HSE06 ΔSCF on r2SCAN geometries run on diamond cubic Si in Fd-3m, Te on Si's site next to Zn on Si's site, charge 0, atom: Zn with 3 Si at 2.32 Å and 1 Te at 2.67 Å, part of the defect (remark: such values missed their lab check, which had only other elements; one k-point can split like atoms by about 0.3 eV) finished: Zn 2p core-level shift with respect to Zn_Si in the -2 charge state = 1.05 eV
HSE06 run on indium on the hafnium site near the interface of a-HfO2 on a-InGa3Zn2O8, distance to interface 1 = 5.7 Å, in a-HfO2, O coordination number 7 (remark: one site in one model) finished: total spin magnetisation in charge state +1 = 0.00 Bohr magnetons, shortest interatomic distance from the In atom to a bonded neighbour, O, charge state +1 = 2.129 Å, intrinsic atomic orbital charge, In atom, q = +1 = 1.21 e
r2SCAN run on amorphous oxide with a metal composition of In:Ga:Zn = 1:4:1, Zn atom (neighbours O at 1.92, 1.95 and 2.03 Å; nearest metal Ga at 2.56 Å; 2.07 Å from the defect) at an O vacancy with one H 3.7 Å away (charge 0; as H on metal; the missing O was bonded to 3 Ga; the metals nearest to the vacant site are Ga at 1.5 Å, Zn at 2.1 Å, Ga at 2.6 Å, Ga at 3.1 Å and In at 4.0 Å) (remark: a learned potential made the glass; this form is never the stable one in HSE06) finished: s-like net spin within the atom's PAW radius = 0.056 electrons, l = 1 projected spin population in the atom's PAW augmentation sphere = 0.066 electrons, nd↑ − nd↓ in the atom's PAW sphere = 0.019 electrons
r2SCAN ΔSCF run on amorphous oxide with a metal composition of In:Ga:Zn = 1:3:6, Ga atom (neighbours O at 1.83, 1.85 and 1.92 Å; H at 1.58 Å; nearest metal Ga at 2.94 Å; 1.58 Å from the defect) at an O vacancy holding one H (charge -1; as H on metal; the missing O was bonded to 1 Ga and 3 Zn; nearest metals Ga at 1.8 Å, Zn at 2.0 Å, Zn at 2.0 Å, Zn at 2.6 Å and In at 3.3 Å) (remark: not checked against measurements; a learned potential made the glass; it may ionize in a larger cell; metals trap two of the electrons, and in HSE06 such forms are almost never as stable as charge +1; without the cell's charged background, about 0.2 eV higher per unit of positive charge) finished: Ga 2p core-level shift (CLS) from the mean Ga binding energy in the pristine film = 0.05 eV
HSE06 run on monoclinic HfO2 in P21/c, Lu on Hf's site next to S on O's site, charge 0, spin 1/2, on the O site with 3 Hf at a mean 2.08 Å, about C1 symmetry, nucleus: O with 3 Hf at 2.06 to 2.23 Å and 1 S at 2.35 Å, 2.35 Å from the atom with the most spin (remark: this charge is never the stable one) finished: local p-channel spin population (PAW-sphere projection) = 0.240 electrons
ωB97M-V/SMD//B3LYP-D4 run on water-induced Ge–Si bond scission in aqueous GeH2(SiH3)-SiH3 (a molecular model of SiGe), alternative direct route with no adduct rather than the lowest route found, in neat water with 4 additional explicit waters (remark: this method missed its lab check; rough, as a constrained structure stands in for a saddle; ωB97M-V's barriers for Ge and SiGe are far above those from measured etch rates) finished: activation free energy at 25 °C (largest rise from the reactants or any earlier minimum) = 201.7 kJ/mol
r2SCAN run on alpha-GaN, Li dopant on a Ga site paired with an In dopant on a Ga site, charge -2, Cs symmetry, local vibrational mode: the highest of 9, mostly of atoms other than the defect's Li (remark: may lie within the host's longitudinal optical band) finished: fractional contribution to the kinetic energy of the mode from one nitrogen atom located 1.99 Å from the defect lithium = 0.54, fractional contribution to the kinetic energy of the mode from one nitrogen atom located 2.02 Å from the defect lithium = 0.11, fractional contribution to the mode's kinetic energy from the larger contributor of 2 nitrogen atoms 2.03 Å from the defect's lithium = 0.05, fraction of the mode's kinetic energy on an N atom 2.03 Å from the defect's Li (smaller fraction of 2 such atoms) = 0.04
r2SCAN on HSE06 geometries run on β-Ga2O3 in C2/m, C on O's site next to Mg on Ga's site, charge 0, spin 1/2, on the O site with 3 Ga at a mean 1.91 Å and the Ga site with 6 O at a mean 2.00 Å, about C1 symmetry, nucleus: O with 1 C at 1.42 Å and 2 Ga at 1.91 to 2.17 Å, 1.42 Å from the atom with the most spin (remark: in a test radical the isotropic part was over 25% off the all-electron value) finished: ¹⁷O hyperfine coupling (Axx + Ayy + Azz)/3 = -28.8 MHz, ¹⁷O anisotropic hfi parameter (A∥ − a)/2 = -21.9 MHz
transition-state theory with Eckart tunneling on ωB97M-V//ωB97X-D3(BJ) run on the gas-phase reaction RuCp2 + Si(NH2)4 → Ru(NH2)Cp + Si(NH2)3(cyclo[CHCHCHCHCH]), second reactant: a molecular model of an amino group; surface modeled: silicon nitride (remark: not checked against measurements; in ωB97M-V at 300 °C it's limited by the products' separation, so only an upper bound; a second search found a slower path, over a saddle) finished: log10 per-collision reaction probability (HPL, 200 °C) = -34.6, log10 per-collision reaction probability (HPL, 300 °C) = -28.1, log10 per-collision reaction probability (HPL, 400 °C) = -24.4
r2SCAN+rVV10 run on hydroxylated (101) face of α-cristobalite SiO2 with 4.9 OH nm⁻² present as single silanols, band of the Si-O stretch of OH bonded to Si (mixed with the bend of OH bonded to Si; motion of the slab's own bonds; the lower in wavenumber of 2 such; 2 modes per cell) at the reacting site after the step O-H* + HfCp2Me2 → O-Hf(C5H5)2Me* + CH4, cell area 1.6 nm² (remark: not checked against measurements; the product may have lower forms) finished: out-of-plane IR intensity per cell = 18 km/mol
DD-RSH-CAM run on zinc-blende AlP, Bi dopant on an Al site finished: most positive stable charge state = 2 e, minimum stable charge q_min = 0.00 e
r2SCAN run on monoclinic ZrO2, C in an interstitial position, net magnetization 1 μB (q = -1), 0 μB (q = -2), metastable geometry for q = -2 (remark: one charge is never the lowest (negative U); such energies were too low in their lab check) finished: vertical photoluminescence energy for electron capture at charge -1 = 0.10 eV, vertical defect-to-conduction-band transition energy, initial charge -2 = 2.29 eV
LAK on r2SCAN geometries run on amorphous In-Zn oxide (In:Zn = 1:1), O atom (bonded to 1 In and 3 Zn; 2.57 Å from the defect) at an O vacancy with one H 2.3 Å away (charge -1; as H on metal; the missing O was bonded to 1 In and 3 Zn; the metals nearest to the vacant site are In at 1.5 Å, Zn at 1.7 Å, Zn at 1.9 Å, Zn at 2.4 Å and Zn at 3.4 Å) (remark: such values missed their lab check; a learned potential made the glass; it may ionize in a larger cell; metals trap two of the electrons, and in HSE06 such forms are almost never as stable as charge +1) finished: oxygen-17 quadrupolar coupling C_Q = -3.69 MHz
PBEsol ΔSCF on r2SCAN geometries run on zinc-blende ZnSe, Li dopant on a Zn site, charge -1, atom: Se with 3 Zn at 2.41 Å and 1 Li at 2.47 Å, 2.5 Å from the defect (remark: such values missed their lab check, which had only other elements) finished: Se 3d BE shift vs. pristine crystal = -0.68 eV
HSE06 on r2SCAN geometries run on AlAs in F-43m, cubic, Cu interstitial at the As-core 90° Shockley partial dislocation, Burgers vector 1/6⟨112⟩, line along ⟨110⟩, glide plane (111), core structure: glide set, with the double-period reconstruction, one defect per 16.1 Å of line (remark: the same calculation in r2SCAN missed its lab check in Si; includes the potential of a charged line, which depends on the cell) finished: Eb to the dislocation (Eb > 0 attractive), EF at midgap, q_core = -1, q_bulk = +1 = 0.51 eV, defect–dislocation binding energy for q = +1, positive for attraction = -0.14 eV, defect–dislocation binding energy for q = -1, positive for attraction = 2.71 eV
RPBE run on NiAl(110)-supported Re_6 cluster (bare support), most stable structure located, not reacted with the substrate (remark: the same calculation in r2SCAN+rVV10 missed its lab check) finished: island binding energy per atom with respect to well-separated adatoms (> 0 if bound) = 1.86 eV, single-atom removal energy, referenced to an isolated adatom on the surface = 2.51 eV, energy per metal atom referenced to the bulk phase of the metal = 1.84 eV, cluster binding energy per atom with respect to atoms in vacuum (> 0 if bound) = 5.21 eV, splitting energy into 4-atom + 2-atom adsorbed clusters = 2.67 eV, splitting energy into 3-atom + 3-atom adsorbed clusters = 3.58 eV
LC-ωPBE-D3(BJ)/SMD//B3LYP-D4 with no outer waters run on aqueous conversion of [Sn(H3SiO4)(OH)4(H2O)]⁻ (octahedral, singlet, ligand bound by 1 O, protonated at O ×3) to [Sn(H3SiO4)(OH)4]⁻ (trigonal bipyramidal, singlet, ligand bound by 1 O, protonated at O ×3), balanced by liquid water; ligand, in any protonation state: silicate (remark: not checked against measurements) finished: change in standard Gibbs free energy at 25 °C = 1.3 kJ/mol
DD-r2SCAN run on InGaZnO4 in P2/m, monoclinic, missing Zn atom paired with a N dopant on an O site, cation-ordered structure, O site coordinated by 2 Ga + 2 Zn, average distance 1.99 Å, total magnetic moment 1 μB for q = +2 and 2 μB for q = +1, metastable configuration for q = +2 (remark: the same atoms are lower as another defect) finished: transition level ε(2+/+) measured from the VBM = 1.69 eV, transition level ε(2+/+) measured down from the CBM = 2.39 eV
HSE06 run on a Si vacancy near the interface of SiO2 on Si0.75Ge0.25(110) strained to Si, 2.9 Å into the Si0.75Ge0.25 from interface 1 (remark: one site in one model; a metastable level; includes a wider rearrangement of the stack; the carrier is trapped on other atoms nearby; its rebonding leaves an atom further out short of a bond; this method missed its lab check) finished: ε(0/-1) − E_VBM, Si0.75Ge0.25 = 0.78 eV
DD-r2SCAN run on HfZrO4 in Pc, C on O's site next to Y on Zr's site, an ordered alloy, in its lowest form at each charge (remark: not checked against measurements) finished: relaxation volume for q = +1, EF at the VBM = 9.6 Å3, relaxation volume for q = +1, EF at the CBM = 11.8 Å3, change in formation energy per unit tensile biaxial strain in the (001) plane for charge state +1 with the Fermi level at the valence band maximum = -214 meV/%, ∂E_form/∂ε for [100] uniaxial loading with free lateral relaxation, tensile strain positive, charge +1, Fermi energy at the VBM = 0 meV/%
optB88-vdW//rev-vdW-DF2 run on cleavage of SiH3N(C(CH3)(NCH(CH3)2))(CH(CH3)2)* into N,N'-diisopropylacetamidinate (iPr-amd*) and SiH3* on Ni/Si-terminated NiSi(010) in the b < a < c setting, iPr-amd: N,N'-diisopropylacetamidinate (remark: the same calculation in rev-vdW-DF2 missed its lab check; a lower, chelated state may have been missed; the surface itself rearranges; the barrier may be too low, as DFT didn't follow the whole path) finished: Ea from the adsorbed reactant = 0.99 eV
r2SCAN+rVV10//rev-vdW-DF2 run on the reaction (CH3)2NNH2* → N(CH3)2* + NH2* on Ru(0001) precovered with 1.3 cod per nm², 1.59 nm² cell, cod: 1,5-cyclooctadiene (remark: the same calculation in rev-vdW-DF2 missed its lab check on clean surfaces' barriers) finished: Ea from the adsorbed reactant = 0.38 eV
PBEsol run on Zn-alloyed CaTiO3 perovskite with 1 Zn on the Ca sublattice per 8 formula units, stress-free, space group Pm, pseudocubic axes a ≤ b ≤ c, single domain at 0 K and fixed strain (remark: the same calculation in r2SCAN+rVV10 missed its lab check; the perovskite cell's tilts and polarity may come from its cation order; the cell is polar, so this may be a frozen ferroelectric's response; r2SCAN+rVV10 overestimates undoped CaTiO3's permittivity) finished: dielectric constant along a between fields of ±1 MV/cm = 128, polarization change ΔP along a under 1 MV/cm applied in the dielectrically stiffer sense = 8.14 μC/cm2, energy storage density at 1 MV/cm along the a axis, in the stiffer sense = 3.65 J/cm³, induced polarization P_ind (1 MV/cm, E ∥ a, softer sense) = 14.29 μC/cm2, energy stored per unit volume at 1 MV/cm along a, in the more easily polarised sense = 7.25 J/cm³
r2SCAN + harmonic transition-state theory run on additional O atom in a-Ni60Nb40, mean of per-cell values, not corrected for tunneling (remark: not checked against measurements; an unconverged hop may be higher; a most stable site has a host atom moved to another place, and a lower one may have been missed; for H in metallic glasses such barriers are mostly above the measured ones; a learned potential made the glass; may be off by several orders of magnitude) finished: diffusion coefficient at 25 °C as log₁₀(D/(m²/s)) = -35.2, diffusion coefficient at 100 °C as log₁₀(D/(m²/s)) = -29.4, diffusion coefficient at 400 °C as log₁₀(D/(m²/s)) = -19.3
HSE06 on r2SCAN geometries run on BAs (space group F-43m) doped with S to 2.3×10²¹ cm⁻³ (6.25% substitution of As), neutral dopants on a regular lattice, r2SCAN cell of the dopant-free crystal, SOC off (remark: not checked against measurements) finished: Fermi energy referenced to the CBM (RBA, dopant-free host, same electron density) = 0.450 eV, rigid-band DOS at EF of the host at the same n-type carrier concentration = 9.2e+21 per eV per cm³
PBEsol at r2SCAN's lattice run on ZB InP, Se dopant on a P site paired with a P-on-In antisite defect, charge +1, C3v symmetry, local vibrational mode: the 3rd highest of 5, mostly of atoms other than the defect's P, 2-fold degenerate, in a phonon gap (remark: its lab check passed, but had no case like this) finished: vibrational wavenumber in the harmonic approximation using a cell with 64 sites and a single k point = 273 1/cm
HSE06 run on c-BN, Mg dopant on a B site paired with a C dopant on a B site, charge +1, spin 1/2, about Cs symmetry, nucleus: B with 4 N at 1.53 to 1.57 Å, 1.53 Å from the atom with the most spin, mean of 2 alike (remark: in a test radical the isotropic part was over 25% off the all-electron value) finished: ¹¹B isotropic HFCC = -18.2 MHz, b(¹¹B) (A∥ = a + 2b) = 1.68 MHz
DD-RSH-CAM run on alpha-MoTe2, vanadium dopant on a Mo site finished: minimum V–Te interatomic distance in charge state 0 = 2.71 Å, magnitude of the V displacement from its lattice site for defect charge 0 = 0.04 Å, minimum V–Te interatomic distance in charge state -1 = 2.70 Å, magnitude of the V displacement from its lattice site for defect charge -1 = 0.01 Å
transition-state theory with Eckart tunneling on PBE0-D3(BJ)//ωB97X-D3(BJ) run on abstraction YCl3(g) + CH3(g) → YCl2(g) + CH3Cl(g) (remark: not checked against measurements) finished: common logarithm of the high-pressure limiting rate coefficient in cm³ molecule⁻¹ s⁻¹ at 100 °C = -30.7, common logarithm of the high-pressure limiting rate coefficient in cm³ molecule⁻¹ s⁻¹ at 200 °C = -26.1, common logarithm of the high-pressure limiting rate coefficient in cm³ molecule⁻¹ s⁻¹ at 300 °C = -23.2, common logarithm of the high-pressure limiting rate coefficient in cm³ molecule⁻¹ s⁻¹ at 400 °C = -21.4
DD-RSH-CAM run on wurtzite InN, Ca dopant on an In site finished: minimum Ca–N interatomic distance in charge state 0 = 2.28 Å, magnitude of the Ca displacement from its lattice site for defect charge 0 = 0.09 Å, minimum Ca–N interatomic distance in charge state -1 = 2.28 Å, magnitude of the Ca displacement from its lattice site for defect charge -1 = 0.01 Å
transition-state theory on r2SCAN+rVV10 run on SiOCN (amorphous, 11 at% H, model formula Si40O40N18C10H14), reaction Si-C + HBr → Si-Br + H-C of one molecule with one Si-C bond, bond length 1.98 Å, site chosen for a low transition state and low product, attacked atom Si (2 O, 1 N, 1 C), leaving atom C (2 H, 2 Si, at 97°, 109° and 140° to the bond) (remark: not checked against measurements; the glass is a bond-switching model; may be several orders of magnitude too high; no tunnelling or back reaction) finished: intrinsic rate constant at 25 °C with the molecule in place at the bond (log10 of the value in s⁻¹) = -5.1, log10 of the reaction rate per bond in s⁻¹ at 25 °C, in equilibrium with the gas at 1 bar = -5.1
DLPNO-CCSD(T)/CBS//B3LYP-D4 plus ωB97M-V/SMD solvation run on aqueous cleavage of the Si-Si bond of SiF3-SiH2CH3 (a cluster model of carbon-doped silicon) by HF, 3 additional explicit water molecules, 1 M etchant, associative mechanism (remark: this method missed its lab check; the change with temperature is unreliable) finished: log10 of the reaction rate per bond in 1/s from the Eyring equation at 80 °C with 1 M etchant = -9.3